DFT results

harmonic transition-state theory on rev-vdW-DF2 run on the reaction MoH2Cp2* → MoH2(Cp)* + (Cp)* on Mo(111) (remark: this method missed its lab check on barriers; the barrier may be far too high, as the path may not begin at the reactant's lowest pose; it probably has a faster way to split; no saddle, as the path falls straight to the products) finished: log10 of the backward rate constant in s⁻¹ (300 °C, per site at unit coverages) = -2.7, log10 of the reaction probability per collision from the gas (300 °C) = 0.0
harmonic transition-state theory on rev-vdW-DF2 run on reaction Al(CH3CH(CH2)CH3)3I* + Cu* → Al(CH3CH(CH2)CH3)2I* + Cu(CH3CH(CH2)CH3)* on Al/Cu-terminated θ-CuAl2(101) (remark: this method missed its lab check on barriers; a bond is so stretched that an adsorbate may be little more than its pieces) finished: log10 of the backward rate constant in s⁻¹ (300 °C, per site at unit coverages) = 2.8
harmonic transition-state theory on RPBE//rev-vdW-DF2 run on the reaction Ru(C2H4)Cl(CO)3* → RuCl(CO)3* + C2H4* on Al/Ru-terminated RuAl(110) (remark: no saddle was found on the path) finished: log10 of the backward rate constant in s⁻¹ (300 °C, per site at unit coverages) = 10.5
harmonic transition-state theory on r²SCAN+rVV10//rev-vdW-DF2 run on reaction Hf(MeCp)2(NH2)* → Hf(MeCp)2(NH)* + H* on Hf/N-terminated HfN(100) (remark: the same calculation in rev-vdW-DF2 missed its lab check on barriers; an adsorbate's ring lies on the surface, and has nearly left its metal) finished: log10 of the backward rate constant in s⁻¹ (300 °C, per site at unit coverages) = -7.9
harmonic transition-state theory on r²SCAN+rVV10//rev-vdW-DF2 run on reaction RhCp(CO)2* → RhCp(CO)* + CO* on Rh(211) (remark: the same calculation in rev-vdW-DF2 missed its lab check on barriers; an adsorbate's ring lies on the surface, and has nearly left its metal; the path may not begin at the reactant's pose; it probably has a faster way to split; the slab's lower magnetic state isn't used) finished: log10 of the backward rate constant in s⁻¹ (300 °C, per site at unit coverages) = 8.7
harmonic transition-state theory on RPBE//rev-vdW-DF2 run on reaction Ru(cymene)(chd)* + O* → Ru(cyclo[C(CH(CH3)2)CHCHC(CH2)CHCH])(chd)* + OH* on Ru(0001), chd: 1,3-cyclohexadiene, cymene: p-cymene (remark: an adsorbate's ring lies on the surface, and has nearly left its metal) finished: log10 of the backward rate constant in s⁻¹ (300 °C, per site at unit coverages) = -8.2
harmonic transition-state theory on optB88-vdW//rev-vdW-DF2 run on adsorbed SiH3CH3 splitting into adsorbed CH3 and adsorbed SiH3 on the Si-terminated (10-12) facet of NbSi2, precovered with 7.8 CH3O nm⁻², lateral cell area: 1.53 nm² (remark: the same calculation in rev-vdW-DF2 missed its lab check on clean surfaces' barriers; the surface itself rearranges; the layer rearranges into a higher form than its reference, and a lower one may exist; only an estimate, as no saddle converged) finished: log10 of the backward rate constant in s⁻¹ (300 °C, per site at unit coverages) = -0.2, log10 of the reaction probability per collision from the gas (300 °C, if the layer doesn't block it) = -24.1
harmonic transition-state theory on RPBE//rev-vdW-DF2 run on the reaction SiCl2F2* → SiClF2* + Cl* on Si-terminated Mo5Si3(110) finished: log10 of the backward rate constant in s⁻¹ (300 °C, per site at unit coverages) = -1.2, log10 of the reaction probability per collision from the gas (300 °C) = -12.8
harmonic transition-state theory on rev-vdW-DF2 run on decomposition of Si3H8* to SiH3SiH2SiH2* + H* over silicon-terminated NiSi2(111) with preadsorbed nickel (15.6 atoms/nm²), lateral cell area: 1.15 nm² (remark: this method missed its lab check on clean surfaces' barriers; an adsorbate has partly split; an adsorbed state may be short-lived) finished: log10 of the backward rate constant in s⁻¹ (300 °C, per site at unit coverages) = 7.3
harmonic transition-state theory on RPBE//rev-vdW-DF2 run on reaction Ta(N(CH3)2)2* → Ta(N(CH3)2)* + N(CH3)2* on Al-terminated Al3Ta(110) precovered with 17.2 Al per nm², lateral cell area: 1.4 nm² (remark: the surface itself rearranges; an adsorbed state may be short-lived; a lower path, on which other bonds change too, may exist) finished: log10 of the backward rate constant in s⁻¹ (300 °C, per site at unit coverages) = 4.5
harmonic transition-state theory on RPBE//rev-vdW-DF2 run on reaction Si2H6* → 2 SiH3* on Co/Si-terminated CoSi(100) precovered with 13.7 Si per nm², lateral cell area: 1.17 nm² finished: log10 of the backward rate constant in s⁻¹ (300 °C, per site at unit coverages) = -11.7, log10 of the reaction probability per collision from the gas (300 °C) = -15.9
harmonic transition-state theory on rev-vdW-DF2 run on reaction Si3H8* → SiH3SiH2* + SiH3* on Ru/Si-terminated CsCl-type RuSi(110) precovered with 3.1 PF3 per nm², lateral cell area: 0.97 nm² (remark: this method missed its lab check on clean surfaces' barriers; an adsorbate has partly split; the saddle has no imaginary mode on a rigid slab; the barrier may be too low, as DFT didn't follow the whole path) finished: log10 of the backward rate constant in s⁻¹ (300 °C, per site at unit coverages) = -5.7